Au3Ag2In (P-6m2), (11-20) surface, 4.4 Å film | PBEsol | surface energy per unit area 1.01 J m-2
Sr2AuIn3 (Cm, No. 8), (010)-oriented surface, film 4.9 angstroms in thickness | PET-OMat-S (machine-learned potential) | surface energy per unit area 0.58 J m-2
SrAuCuSi2 (I-4m2), (100) surface, 8.5 Å film | WC (remark: doubtful: it includes the strain energy of another functional's geometry) | surface energy per unit area 1.25 J m-2
NiTi2O5 (Cmcm, No. 63), (001)-oriented surface, film 4.9 angstroms in thickness | r2SCAN | surface energy per unit area 1.52 J m-2
ordered Cd0.6Hg0.4S0.2Te0.8 (P1, No. 1), (010)-oriented surface, film 9.0 angstroms in thickness | r2SCAN | surface energy per unit area 0.22 J m-2
AuSn4Sb3 (Pmn21, No. 31), (010)-oriented surface, film 8.0 angstroms in thickness | HSE06 (remark: doubtful: it includes the strain energy of another functional's geometry) | surface energy per unit area 0.34 J m-2
Li5ReN4 (Pmmn, No. 59), (010)-oriented surface, film 10.0 angstroms in thickness | MS-PBEl (remark: doubtful: it includes the strain energy of another functional's geometry) | surface energy per unit area 0.89 J m-2
Sc3CoIn2 (P4/mmm, No. 123), (110)-oriented surface, film 6.7 angstroms in thickness | vdW-DF2 (remark: doubtful: it includes the strain energy of another functional's geometry) | surface energy per unit area 1.01 J m-2
SrLaPd2As2 (P-3m1), (11-20) surface, 4.3 Å film | SevenNet-0 (machine-learned potential) | surface energy per unit area 0.88 J m-2
CoAl (P3m1), (11-20) surface, 8.0 Å film | HSE03 (remark: doubtful: it includes the strain energy of another functional's geometry) | surface energy per unit area 1.59 J m-2
RbK2PtO4 (I-4m2, No. 119), (100)-oriented surface, film 6.3 angstroms in thickness | PBEsol | surface energy per unit area 0.46 J m-2
InAu3Sn3 (R-3, No. 148), (10-11)-oriented surface, film 13.1 angstroms in thickness | PBEsol | surface energy per unit area 0.46 J m-2
Ta6Ru5Rh (C2/m, No. 12), (100)-oriented surface, film 18.7 angstroms in thickness | vdW-DF3-opt1 (remark: doubtful: it includes the strain energy of another functional's geometry) | surface energy per unit area 3.10 J m-2
Ga5NP4 (Imm2, No. 44), (100)-oriented surface, film 7.4 angstroms in thickness | LDA (remark: doubtful: it includes the strain energy of another functional's geometry) | surface energy per unit area 0.96 J m-2
MgYHgTl (F-43m, No. 216), (110)-oriented surface, film 10.2 angstroms in thickness | HSE06 (remark: doubtful: it includes the strain energy of another functional's geometry) | surface energy per unit area 0.77 J m-2
SnTe2 (P-3m1), (0001) surface, 17.1 Å film | HSE06 (remark: doubtful: it includes the strain energy of another functional's geometry) | surface energy per unit area 0.03 J m-2
BaSrSi (F-43m, No. 216), (110)-oriented surface, film 10.9 angstroms in thickness | r2SCAN | surface energy per unit area 0.54 J m-2
sodium peroxide (Cmce, No. 64), (110)-oriented surface, film 4.3 angstroms in thickness | HSE06 | surface energy per unit area 0.53 J m-2
VMo2 (I4/mmm, No. 139), (001)-oriented surface, film 18.4 angstroms in thickness | LDA (remark: doubtful: it includes the strain energy of another functional's geometry) | surface energy per unit area 4.09 J m-2
Ti3Ga (Pmmn, No. 59), (100)-oriented surface, film 6.9 angstroms in thickness | HISS (remark: doubtful: it includes the strain energy of another functional's geometry) | surface energy per unit area 2.27 J m-2
In2GaTe2Se (Imm2, No. 44), (100)-oriented surface, film 4.2 angstroms in thickness | PET-OMAD-S (machine-learned potential) | surface energy per unit area 0.29 J m-2
PtCu3 (P63/mmc, No. 194), (0001)-oriented surface, film 4.2 angstroms in thickness | PBEsol | surface energy per unit area 1.72 J m-2
Pb4CdS5 (Immm), (100) surface, 8.2 Å film | r2SCAN | surface energy per unit area 0.34 J m-2
HfTi5Ga6 (Immm, No. 71), (001)-oriented surface, film 17.9 angstroms in thickness | HSE06 (remark: doubtful: it includes the strain energy of another functional's geometry) | surface energy per unit area 1.73 J m-2